Calculated properties

MACE-MPA-0 (machine-learned potential) run on cubic BiLi₅O (space group F4̄3m) (remark: without LO-TO splitting) finished: highest zone-center phonon = 751 cm-1